DFT results

compound, case, theory, remark, result
monoclinic zirconia, "lithium at an interstitial site (Liᵢ), minimum-energy geometry along the jump path", r²SCAN, a rival form or path lies close; not checked against measurements, "lowest principal value of the elastic dipole tensor for q = +1, EF = E_VBM (positive = expansive) -2.9 eV; P2 (principal elastic dipole components ordered P1 ≤ P2 ≤ P3, positive = expansive), q = +1, EF = E_VBM 2.3 eV; largest principal value of the elastic dipole tensor in charge state +1 with the Fermi level at the VBM (positive for lattice expansion) 7.5 eV"
silicon (Si), "aluminum–oxygen complex (Al_Si–Oᵢ), charge-state-specific ground-state geometry", DD-r2SCAN, -, "lowest principal value of the elastic dipole tensor for q = -1, EF = E_VBM (positive = expansive) 5.7 eV; P2 (principal elastic dipole components ordered P1 ≤ P2 ≤ P3, positive = expansive), q = -1, EF = E_VBM 5.9 eV; largest principal value of the elastic dipole tensor in charge state -1 with the Fermi level at the VBM (positive for lattice expansion) 18.2 eV"